Calculated properties

compound & symmetry & case & functional & remark & result \\
\hline
the reaction SiH2Cl2* → SiH2Cl* + Cl* on Ru/Si-terminated CsCl-type RuSi(110) precovered with 16.5 Ru per nm² & - & 0.97 nm² cell & rev-vdW-DF2 & this method missed its lab check on clean surfaces' barriers; the surface itself rearranges; the program warned about an electronic state; a lower path, on which other bonds change too, may exist; the path may rise further; only an estimate, as no saddle converged & transition-state energy referenced to the vapour-phase reactant -0.25 eV \\
originally bare monoclinic HfO$_{2}$($\bar{1}$11) to which HF has been added at 1.5 per nm² & - & recoil ejection of F from the surface, F bonded to 1 surface Hf atom and 0.07 Å lower than the highest atom, initial velocity along the outward normal, 1.31 nm² supercell, T = 0 K & r²SCAN+rVV10 on r²SCAN geometries & not checked against measurements & vertical dissociation energy for removing a neutral fluorine atom at fixed geometry 7.30 eV \\
MgAl2O4 spinel & Fd-3m & Ce on Al's site & r²SCAN with HSE06 band edges & such peaks were too low in GaN; not checked against measurements & E$_{em}$ (radiative h⁺ capture, initial charge 0) 2.98 eV \\
H$_{3}$O⁺-assisted cleavage of the Si–N bond by H$_{3}$PO$_{4}$ in water for the Si(CH$_{3}$)(NH$_{2}$)$_{2}$-NHSiH$_{3}$ cluster model of SiCN & - & extra explicit H2O: 3, etchant: 1 mol/L, preassociated, mechanism: associative & PBE0-D3(BJ)/SMD//B3LYP-D4 & this method missed its lab check; probably overstates the barrier, as another protonated group would leave first; ωB97M-V's Si-N barriers are far below those from measured etch rates & Gibbs energy of activation at 25 °C taken as the largest increase from the reactants or any preceding minimum 43.2 kJ/mol; log10 of the reaction rate per bond in 1/s from the Eyring equation at 25 °C with the preassociated etchant complex at 1 M 5.2 \\
bare TiN (100) substrate & - & C atom (bonded to 3 H and C) of intact adsorbed HNEtMe, coverage 0.86 × 10¹⁴ cm⁻² & r²SCAN ΔSCF on r²SCAN+rVV10 geometries & not checked against measurements & initial-state part of the C 1s shift (relative to C bonded to 3 H and C in gaseous HNEtMe, after adding the adsorbate-free surface's work function) 0.81 eV \\
amorphous In-Ga-Zn oxide (In:Ga:Zn = 4:1:1) & - & H atom (of a hydroxyl; nearest O at 0.972 and 2.04 Å; its O has In at 2.09 Å (which has 5 O), In at 2.28 Å (6 O), In at 2.41 Å (6 O)) at interstitial H (charge +1; as a hydroxyl; nearest metals In at 2.5 Å, In at 2.5 Å, In at 2.8 Å, In at 3.0 Å and In at 3.3 Å) & LAK on r²SCAN geometries & such values missed their lab check, which had only other elements; a learned potential made the glass & NQCC C_Q for ²H 0.281 MHz; quadrupole asymmetry parameter η 0.04 \\
Si-terminated MnP-type RhSi(011) with Nb substituted for one Rh atom 0.8 Å below the surface & - & lattice parameters b < a < c & BEEF-vdW on rescaled rev-vdW-DF2 geometries & the same calculation in rev-vdW-DF2 missed its lab check on pure metals & ΔE$_{sub}$ (Nb from Nb(s), Rh to Rh(s)) 2.05 eV; energy of the impurity at this site relative to the same kind of site 3.3 Å deep (negative means more stable here) 0.40 eV \\
Ir(100) with adsorbed cyclo-CCCHCHCHCH & - & - & r²SCAN+rVV10//rev-vdW-DF2 & the same calculation in rev-vdW-DF2 missed its lab check & reaction energy of formation from gaseous CH$_{4}$ and gaseous H$_{2}$ 5.51 eV \\
intermetallic RhAl & Pm$\bar{3}$m & molybdenum diffusing by the vacancy mechanism, substitutional on the Rh site, paired with V_Rh & optB86b-vdW on r²SCAN geometries & not checked against measurements; activation energies built on it missed their lab check & 3D migration barrier 3.34 eV; highest transition-state energy among the impurity hops, referenced to the ground-state impurity–vacancy complex 3.34 eV \\
α-cristobalite SiO2(101) with 4.9 single silanols per nm² & - & reaction O-SiI3* + NH3 → O-SiI2(NH2)* + HI (co-reactant's ligand exchange; following O-H* + SiI4 → O-SiI3* + HI; the grafted Si is bonded to one O of the surface), 1.63 nm² cell & transition-state theory on HSE06-D3(BJ)//r²SCAN+rVV10 with a CCSD(T) cluster correction & r2SCAN+rVV10 missed its lab check on barriers & log10 of the rate constant (s⁻¹) for reaction from the adsorbed state at 300 °C 9.3; log10 of the rate constant (s⁻¹) for reaction from the adsorbed state at 400 °C 10.1 \\
gas-phase reaction of In(CH$_{3}$)$_{3}$ with CH$_{3}$C(O)OH to form In(CH$_{3}$C(O)O)(CH$_{3}$)$_{2}$ by proton transfer and CH$_{4}$ elimination & - & - & ωB97X-D3(BJ) & - & length of the newly formed In–O bond in the first product 2.24 Å; MBO of the newly formed In–O bond in product 1 0.83; Hirshfeld charge of In in the first product 0.64 e; length of the new hydrogen–carbon bond in the second reaction product 1.10 Å; H-C Mayer BO (bond formed, product 2) 1.00 \\
intermetallic Ru$_{2}$Al$_{3}$ & I4/mmm & zirconium diffusing by the vacancy mechanism, substitutional on the Al site, paired with V_Al & PBEsol on r²SCAN geometries & not checked against measurements; a lower, disordered structure isn't counted & impurity–vacancy binding energy (positive if attractive) 0.03 eV \\
one adsorbed molybdenum atom at a step with a triangular microfacet (B type) on the (0001) surface of osmium & - & - & RPBE & - & energy at the lower step edge relative to the terrace -0.549 eV \\
InAl3As4 & P-43m & Bi on As's site, an ordered alloy & DD-RSH-CAM & - & only thermodynamically stable charge state 0.00 e \\
gaseous Ge(SH)3 & - & name: tris(sulfanyl)germanium & binary-encounter-Bethe (BEB) theory on G0W0 levels//ωB97X-D3(BJ) & not checked against measurements & incident electron energy at maximum ionization cross section 58 eV \\
amorphous multicomponent oxide with In, Ga and Zn cations in a mole ratio of 1:1:2 & - & In atom (neighbours O at 2.12, 2.12, 2.31 and 2.32 Å; nearest metal Zn at 3.01 Å; 1.96 Å from the defect) with the most spin in its sphere at an O vacancy holding one H (charge 0; as H on metal; the missing O was bonded to 2 In and 2 Zn; nearest metals In at 2.0 Å, Zn at 2.1 Å, In at 2.2 Å, Zn at 2.2 Å and Zn at 3.5 Å) & r2SCAN meta-GGA & not checked against measurements; a learned potential made the glass; this method's Ga and In couplings were 30 to 70% too small in two measured radicals; the isotropic part lacks core polarization; this form is never the stable one in HSE06 & isotropic ¹¹⁵In HFCC 5795 MHz; principal hyperfine parameter A$_{ii}$ of ¹¹⁵In (smallest in magnitude) 5700 MHz; intermediate-magnitude principal value of the ¹¹⁵In hyperfine tensor 5702 MHz; largest-magnitude eigenvalue of the In-115 hyperfine matrix 5982 MHz \\
P-doped ZnTe (F-43m, 5.6×10²⁰ cm⁻³, 3.12% of Te sites substituted) & - & ordered neutral dopants, r2SCAN+rVV10 lattice parameters of the pristine host, spin-orbit coupling neglected & LAK on r²SCAN geometries & not checked against measurements & no. of itinerant holes per dopant atom 1 \\
bare C-type (bixbyite) In$_{2}$O$_{3}$(111) & - & etch step Cl2(g) → Cl (on 1 In and 1 O) + Cl (on 2 In), with the surface's In-O parted (Cl2 breaking its Cl-Cl bond), cell area 1.78 nm² & RPBE//r²SCAN+rVV10 & not checked against measurements; a barrierless path may exist; a lower path may exist & activation energy from the adsorbed state 0.25 eV; transition-state energy relative to the separated reactants 0.32 eV; E$_{a}$,rev 0.67 eV; overall E$_{a}$ (max. rise from any state to a later state) 0.32 eV \\
reaction Ni(EtCp)* → Ni(cyclo[C(CHCH3)CHCHCHCH])* + H* on Ni/Si-terminated NiSi(010) (axes b < a < c) & - & - & RPBE//rev-vdW-DF2 & the barrier may be too low, as DFT didn't follow the whole path & E$_{TS}$ − E$_{IS}$, with the adsorbed reactant as initial state 0.91 eV \\
ZrO$_{2}$ (polar orthorhombic Pca2₁) doped with Er on 6.25% of the cation sublattice and charge-balanced by vacancies on 1.56% of O sites & - & ε = +2% (biaxial), (111) film, Zr$_{30}$Er$_{2}$O$_{63}$ SQS supercell, uniform P reversal, spacer and polar layers trading places & DFT-LDA & not checked against measurements & ferroelectric switching barrier 14.5 meV per formula unit; E$_{reversed}$ − E$_{initial}$ (dopants fixed in place) 11.1 meV per formula unit; P$_{s}$ = ΔP/2 along the c axis 43.1 μC/cm2 \\
amorphous InGaZnO4 of low density (4.75 g/cm³) & - & metal with a share of the trapped electrons at an O vacancy holding one H (charge -1; with two electrons trapped on metals) & r2SCAN meta-GGA & such values missed their lab check, which had only other elements; a learned potential made the glass; most sites may ionize in a larger cell; some sites aren't minima in HSE06; some sites include a lasting rearrangement of the glass; most sites are probably less stable than at charge +1 & mean absolute nuclear quadrupole coupling constant C_Q of indium-115 across the 3 sites with 5 bonded oxygen neighbours 189 MHz \\
wurtzite GaN & P63mc & Fe on Ga's site next to Sc on Ga's site, charge +1, spin 2, about C1 symmetry, nucleus: Sc with 4 N at 2.04 to 2.13 Å, part of the defect, 3.2 Å from the atom with the most spin & PBEsol on HSE06 geometries & - & Voronoi spin population of the atom 0.013 electrons \\
rhombohedral LaAlO$_{3}$ & - & calcium dopant on a lanthanum site, N↑ − N↓ equivalent to 1 μB at q = 0 and 0 μB at q = -1 & DD-r²SCAN & from an extrapolated curve; such values missed their lab check & Franck–Condon shift d$_{FC}$ in charge state 0, from the geometry of charge state -1 0.93 eV; Huang-Rhys parameter for charge state 0, from the relaxed geometry of charge state -1 28 \\
aqueous-phase hydrolysis of the Si-O linkage by H$_{3}$O⁺ in the SiH(GeH$_{3}$)$_{2}$-OH cluster representing SiGe & - & plus 3 explicit H2O, etchant conc. 1 M, proceeding associatively & r²SCAN-D4/SMD//B3LYP-D4 & this method missed its lab check; the change with temperature is unreliable; probably too high, as the hydronium must stay beside the bond & log10 of the Eyring rate constant per bond (s⁻¹) at 80 °C and 1 M etchant 3.1; log10 of the Eyring rate constant per bond (s⁻¹) at 160 °C and 1 M etchant 3.1 \\
pristine Pt(111) & - & Si atom (bonded to 3 C and Cl) of intact adsorbed SiMe3Cl, coverage 0.94 × 10¹⁴ cm⁻² & PBEsol ΔSCF on r²SCAN+rVV10 geometries & its lab check passed, but had no case like this; at best metastable, as a reacted form is lower & binding energy of the Si 2p3/2 photoemission line (zero at the Fermi level, calibrated using one measured line) 100.57 eV \\
the reaction SiI2N(CH3)2* → N(CH3)2* + SiI2* on Si/Ti-terminated Ti5Si3(0001) & - & - & rev-vdW-DF2 & the program warned about an electronic state & d$_{TS}$(N-Si), breaking bond 3.05 Å; transition-state imaginary-mode wavenumber with immobile slab atoms, sign dropped 103 cm⁻¹; Bader charge on the adsorbate in the transition state (net) -1.22 e; ΔE$_{ZPE}$‡ for the forward reaction -0.07 eV \\
amorphous multicomponent oxide with In, Ga and Zn cations in a mole ratio of 2:1:3 & - & Ga atom (bonded to 4 O; 3.98 Å from the defect) at interstitial H (charge +1; as a hydroxyl; nearest metals Zn at 2.5 Å, Zn at 2.5 Å, Zn at 2.6 Å, In at 2.7 Å and In at 3.2 Å) & r2SCAN meta-GGA & such values missed their lab check; a learned potential made the glass; includes a lasting rearrangement of the glass & ⁷¹Ga quadrupole coupling constant (C_Q) -15.6 MHz; quadrupole asymmetry parameter η 0.85 \\
bare wurtzite ZnO(10-10) & - & etch step (*Br)2(*O)2(*OH)Zn → the surface without it + ZnBr2(g) (ZnBr2 leaving; once the site has reacted with 2 HBr), 1.34 nm² cell & r²SCAN+rVV10 & not checked against measurements & reaction energy with the separated products as the final state 3.16 eV; E$_{des}$(product) 2.97 eV \\
(10$\bar{1}$0) surface of AlN with one OH group bonded to each outermost aluminum and one hydrogen atom to each outermost nitrogen & - & band of the antisymmetric N-C stretch of CH3 bonded to N (3 modes per cell) at the reacting site after the step O-H* + Hf(NMe2)4 → O-Hf(NMe2)3* + HNMe2, 0.9 nm² surface cell & r²SCAN+rVV10 & noisy force constants; the product may have lower forms & axial component of the bond's Cartesian interatomic force constant 20.4 eV/Å² \\
the reaction CH3CHO* → CH3CO* + H* on Al-terminated NiAl(100) & - & - & harmonic transition-state theory on rev-vdW-DF2 & this method missed its lab check on barriers & log10 k$_{fwd}$ (s⁻¹) at 200 °C 8.2; log10 k$_{fwd}$ (s⁻¹) at 300 °C 9.1; log10 k$_{fwd}$ (s⁻¹) at 400 °C 9.8; log10 of the reverse reaction rate per site in s⁻¹ at unit coverages and 300 °C 5.3; log10 of the reactive sticking coefficient at 300 °C 0.0 \\
the gas-phase abstraction CuI + SiCl3 → Cu + SiCl3I & - & - & transition-state theory with Eckart tunneling on ωB97M-V//ωB97X-D3(BJ) & not checked against measurements; overstated, as the saddle lies below the reactants & log₁₀ of the second-order rate constant (cm³ molecule⁻¹ s⁻¹) in the infinite-pressure limit at 100 °C -10.7; log₁₀ of the second-order rate constant (cm³ molecule⁻¹ s⁻¹) in the infinite-pressure limit at 200 °C -11.4; log₁₀ of the second-order rate constant (cm³ molecule⁻¹ s⁻¹) in the infinite-pressure limit at 300 °C -11.9; log₁₀ of the second-order rate constant (cm³ molecule⁻¹ s⁻¹) in the infinite-pressure limit at 400 °C -12.3 \\
Ga$_{2}$O$_{3}$ in the amorphous phase & - & Ga atom (neighbours O at 1.89 and 1.92 Å; H at 1.58 Å; nearest metal Ga at 3.03 Å; 1.2 Å from the defect) with the most spin in its sphere at an O vacancy with one H 2.1 Å away (charge 0; as H on metal; the missing O was bonded to 2 Ga; the metals nearest to the vacant site are Ga at 1.2 Å, Ga at 2.2 Å, Ga at 3.2 Å, Ga at 3.5 Å and Ga at 3.5 Å) & HSE06 on r²SCAN geometries & a learned potential made the glass; this form is never the stable one in HSE06 & atomic s spin population ρ$_{s}$ in the PAW sphere 0.080 electrons; p contribution to the atom's net spin in its projector augmented-wave (PAW) sphere 0.157 electrons; n$_{d}$↑ − n$_{d}$↓ in the atom's PAW sphere 0.007 electrons \\